Q: What does PBEsol on HSE06 bands + spin-orbit coupling give for zincblende Si0.5Ge0.5?
A: The isotropically averaged electron mobility μe at room temperature is 938.7 cm2/V·s, the average electron mobility in the strained plane at room temperature is 938.7 cm2/V·s, the electron mobility μe normal to the strain plane at room temperature is 938.7 cm2/V·s, the isotropically averaged hole mobility (T = 300 K) is 1426 cm2/V·s, the average μh in the strain plane at room temperature is 1426 cm2/V·s and the hole mobility perpendicular to the strained plane at room temperature is 1426 cm2/V·s.

Task: estimate the HSEsol result for ordered Mg0.5Cd0.5Se [P4/mmm, No. 123].
Answer: calculated direct band gap 1.407 eV

Task: estimate the r²SCAN result for SrNa2Se2 [P-3m1, No. 164].
Answer: highest zone-center phonon frequency of the computed cell 223.1 cm⁻¹

Q: What does GGA-PBEsol give for NbW2HfSi4 [Pm, No. 6]?
A: The lowest zone-center optical phonon frequency (negative if imaginary) is 107.1 cm⁻¹.

Q: What does GGA-PBEsol give for ordered LiTe0.75S0.25 [P1, No. 1]?
A: The directionally averaged hole effective mass (harmonic mean) is 0.584 m₀, the Voigt–Reuss–Hill shear modulus is 11.15 GPa, the E_VRH is 29.37 GPa, the highest zone-center phonon frequency of the computed cell is 365.6 cm⁻¹, the enthalpy of mixing ΔH_mix from the P-1 end members LiS and LiTe is 24.89 meV/atom and the Voigt-Reuss-Hill Poisson ratio ν_VRH is 0.317.

Task: estimate the HSE result for AlZnCuAg [F-43m, No. 216].
Answer: bulk modulus 106 GPa

Q: What does r2SCAN+rVV10 give for V3Si5Ge [C2, No. 5] (remark: doubtful: it includes the strain energy of another functional's geometry)?
A: The ΔHf is -0.42 eV atom⁻¹.

Q: What does HSE give for AgLaPbSeTe2 [Cmcm, No. 63]?
A: The lowest zone-center optical phonon frequency (negative if imaginary) is -30.13 cm⁻¹.

Task: estimate the SevenNet-0 (machine-learned potential) result for ordered MgS0.8Te0.2 [I-4m2, No. 119].
Answer: volume 25.1 Å³/atom

Q: What does GGA-PBEsol give for Co3SrBaO5 [Amm2, No. 38]?
A: The volume is 13.4 Å³/atom.

Q: What does r²SCAN give for ZnMgSSe [Pmm2, No. 25] (under biaxial strain of +2% in the (001) plane, other dimensions fixed)?
A: The nearest-neighbor distance averaged over all atoms is 2.445 Å, the shortest center-to-vertex distance in the Zn coordination polyhedron is 2.409 Å and the longest Zn–neighbour distance in the first coordination sphere is 2.484 Å.

Task: estimate the B3LYP result for B2NP [P-4m2] (+2% biaxial strain in the (001) plane, other dimensions held).
Answer: calculated direct band gap 2.214 eV

Task: estimate the GGA-PBEsol result for HgCdMgS3 [Cm, No. 8] (remark: doubtful).
Answer: ⟨ε∞⟩ 6.342, directionally averaged lattice thermal conductivity κL at room temperature 2.597 W m-1 K-1, average κL at room temperature (isotopically pure) 2.626 W m-1 K-1 and zero-frequency electronic refractive index (directional average) 2.518

Q: What does LMBJ give for Zn2GeO4 [I-42m, No. 121] (lattice parameters set to Zn2SiO4 values)?
A: The calculated direct band gap is 4.476 eV.
When unstrained Zn2GeO4 (R-3) is measured, the band gap is 4.9 eV (300 K).

Q: What does MS2 give for Nb2CN [Cmc21, No. 36]?
A: The volume is 11.3 Å³/atom.

Q: What does r2SCAN+D3(BJ) give for TiAu2 [I4/mmm] (+2.4% biaxial strain in the (100) plane, other dimensions held)?
A: The average DOS within approximately ±0.2 eV of the Fermi level is 0.477 states/eV per atom, the average vF is 3.426 10⁵ m/s, the near-EF spin polarization is 41.20 % and the maximum atom-resolved spin moment is 0.554 μ_B.